DFT results

Ti (P6/mmm), (11-20) surface, 4.6 Å film | LDA (remark: doubtful: it includes the strain energy of another functional's geometry) | surface energy per unit area 2.16 J/m² [expt.: Ti (P63/mmc): mean surface energy 1.7 J/m²]
rhombohedral ordered Sn$_{0.125}$Si$_{0.375}$Ge$_{0.5}$ (R3m, #160) | PBE | density of states N(E) averaged over approximately E$_F$ ± 0.4 eV 0.076 states/eV per atom
AgBiClP, 2D sheet, under +1% of biaxial strain in its plane | PBEsol (remark: doubtful) | electron affinity (EA) 3.94 eV
(010) γ-O$_7$Si$_2$Y$_2$ surface (P2$_1$/c, #14), 10.8 Å film | PBE | IP 6.37 eV
orthorhombic intermetallic YCo$_4$Ni (Cmmm, #65) | PBE (remark: doubtful: it includes the strain energy of another functional's geometry) | ΔE$_f$ -0.13 eV per atom
(11$\bar{2}$0) CuPt-ordered In$_{0.5}$Ga$_{0.5}$P surface, 8.0 Å film | HSE06@PBE | calculated VBM–CBM gap 1.96 eV [expt.: bulk In0.5Ga0.5P (CuPt-ordered, R3m): band gap 1.8 eV (298 K, approximate, spontaneously ordered sample)]
hexagonal TiMoN$_2$ (titanium molybdenum nitride) (P$\bar{6}$m2, #187), (11$\bar{2}$0) facet, 7.1 Å film | PBE (remark: doubtful: it includes the strain energy of another functional's geometry) | surface energy per unit area 2.76 J/m²
orthorhombic ordered Ta$_{0.25}$Nb$_{0.75}$N (Imm2, #44) | r2SCAN | density of states N(E) averaged over approximately E$_F$ ± 0.4 eV 0.171 states/eV per atom
tetragonal intermetallic MgRuSn$_4$ (I4/mcm, #140), neutral Mg self-interstitial, 24-atom cell | PBE (remark: doubtful) | density of states N(E) averaged over approximately E$_F$ ± 0.4 eV 0.374 states/eV per atom
(110) NaCl-type MgSe surface, 9.7 Å film | PBE | calculated VBM–CBM gap 0.77 eV [expt.: bulk MgSe (zinc blende, F-43m): band gap 4.05 eV (300 K)]
geikielite (MgO$_3$Ti), (0001) facet, 4.6 Å film | PBEsol | electron affinity (EA) 1.52 eV
cubic intermetallic NiCu$_2$Al (F$\bar{4}$3m, #216), neutral Cu vacancy (next to 4 Cu and 4 Ni), 32-atom cell, from the pure elements | SevenNet-l3i5 (machine-learned potential) | energy of formation 0.90 eV
(001) monoclinic ordered Ge$_{0.5}$Si$_{0.5}$O$_2$ surface (P2$_1$, #4), 14.1 Å film | PBEsol | surface energy per unit area 1.58 J/m²
tetragonal intermetallic Fe$_4$Co (I4/m, #87) | PBE | density of states N(E) averaged over approximately E$_F$ ± 0.4 eV 0.697 states/eV per atom | spin polarisation in the vicinity of the Fermi level -1.61 % | largest single-site spin moment (m$_{max}$) 2.550 Bohr magnetons
(100) orthorhombic ordered GaP$_{0.5}$As$_{0.5}$ surface (Pmn2$_1$, #31), 7.9 Å film | HSE06@PBE | calculated E$_g$^dir 2.443 eV [expt.: GaP0.5As0.5 (alloy, F-43m): smallest direct gap 2.04 eV (polycrystal, 1e+17 carriers per cm³, 300 K, electroreflectance)]
tetragonal GaP (gallium phosphide) (I$\bar{4}$m2, #119), neutral Ga vacancy, under +1.2% of biaxial strain in the (001) plane, 32-atom cell | PBE (remark: doubtful: the moment doesn't fit the electron count, so bands are partly filled on this k-mesh) | net spin magnetic moment per cell 1.837 Bohr magnetons | largest single-site spin moment (m$_{max}$) 0.157 Bohr magnetons
monoclinic ordered Sn$_{0.2}$Si$_{0.3}$Ge$_{0.5}$ (Cm, #8), Sn-site In (site 2 of 2), 1 in 6 | LDA | density of states N(E) averaged over approximately E$_F$ ± 0.4 eV 0.098 states/eV per atom
(100) monoclinic Al$_4$F$_3$N$_3$ surface (C2, #5), 8.2 Å film | HSE06@PBE | calculated E$_g$^dir 3.757 eV
HfCoNiSi2 (I-4m2), neutral Co vacancy, 25-atom cell, from the pure elements | PBEsol | energy of formation 1.16 eV
InGa2Al2As5 (R3m) | PBEsol | stiffness matrix element C33 134.2 GPa | stiffness matrix element C44 32.71 GPa
Ga3Al2N2P3 (Cm), neutral Ga-on-Al antisite (next to 1 N), 30-atom cell, from the pure elements | rSCAN (remark: doubtful: it includes the strain energy of another functional's geometry) | energy of formation 0.87 eV
TiP (P63/mmc), (11-20) surface, 5.2 Å film | PBEsol | calculated VBM–CBM gap 0.00 eV
monoclinic HfPtS$_2$Se$_2$ (Pm, #6), 2D sheet, 2 layers | r2SCAN+D3(BJ) | hole effective mass (harmonic mean over directions) 0.355 mₑ
(10$\bar{1}$0) trigonal SeSn$_3$Te$_2$ surface (P$\bar{3}$m1, #164), 3.8 Å film | r2SCAN | electron work function 4.40 eV